Calculated properties

At the hybrid DFT (HSE06) level, cubic O3 Sr4 [P-43m] shows a formation enthalpy of -2.2 eV/atom. According to SevenNet-0 (machine-learned potential), Y3RuNi2 [P4/mmm] has a formation enthalpy of -0.4 eV/atom.